crystal  space group  theory  remark  ΔH_f [eV/atom]
Ti3Te  Pm-3n, No. 223  r2SCAN+SOC  -  -0.38
BeHgGe2P4  I-4  LDA  doubtful: it includes the strain energy of another functional's geometry  -0.11
Ca2Ag2ZrSe4S  Cm, No. 8  HSE06  -  -1.35
FePtGa2  P4/mmm  r2SCAN  doubtful: it relaxed to a cell whose proportions differ from the given one's by over 8%  -0.30
Ga4P3Bi  I-42m, No. 121  SOGGA11  -  -0.19
Mo3Au5  Cmmm, No. 65  MS1  doubtful: it includes the strain energy of another functional's geometry  0.28
Na2CuBi3ZrS8  C2/m, No. 12  r2SCAN  -  -0.87
Y3Ni2AgAl3  P-62m  PBEsol  -  -0.52
Sn4Si3  R3m  SevenNet-0 (machine-learned potential)  -  0.15
HfTiV2Si4  Pmmm, No. 47  MACE-MPA-0 (machine-learned potential)  -  -0.37
NbWS2Se2  Pm, No. 6  LDA  doubtful: it includes the strain energy of another functional's geometry  -0.92
Sc3Ir2Hg3  P-62m, No. 189  PBEsol  -  -0.64
cadmium pyroniobate (Cd2Nb2O7)  C2/m, No. 12  SCAN  doubtful: it includes the strain energy of another functional's geometry  -2.38
La2ZnSi  P4/mmm, No. 123  RPA@r2SCAN  doubtful: it includes the strain energy of another functional's geometry  -0.41
Au2HgSnSSe3  Cm  rev-vdW-DF2  doubtful: it includes the strain energy of another functional's geometry  -0.10
CsNaTlBi  R3m, No. 160  PBEsol  -  -0.29
Y5Ge2O12  C2/m  SevenNet-0 (machine-learned potential)  -  -2.94
MnFeHfSn2  I-4m2, No. 119  PET-OMat-S (machine-learned potential)  -  0.15
BaInSiF  P4/nmm, No. 129  LDA  -  -1.75
Zr2Nb2AlGa  I4mm  PBEsol  -  -0.37
RuAl2  Fm-3m  RPA@r2SCAN  -  -0.30
CaCoPdGe2  I-4m2, No. 119  LDA  doubtful: it includes the strain energy of another functional's geometry  -0.59
Lu6As3Sb2Bi  C2/m, No. 12  r2SCAN  -  -1.39
BaRh3Cu2  P6/mmm  r2SCAN  -  -0.04
BaRa2Sc3Si3H3  R3, No. 146  LAK  doubtful: it includes the strain energy of another functional's geometry  -0.46
LiScTaCoCu2Al3  Pm  PET-OMat-S (machine-learned potential)  -  -0.25
Lu6Se5  C2/m, No. 12  PET-MAD-S 1.6 (machine-learned potential)  -  -1.71
MnIr2Al4  R-3m, No. 166  PBEsol  -  -0.69
PbSeS  P2/m, No. 10  HSE06  doubtful: it includes the strain energy of another functional's geometry  -0.29
BaP  P-6m2  LDA  -  -0.98
CrNi7  P4/mmm, No. 123  PET-OMat-S (machine-learned potential)  -  0.01
Au5Bi  P2/m, No. 10  PBEsol  -  0.05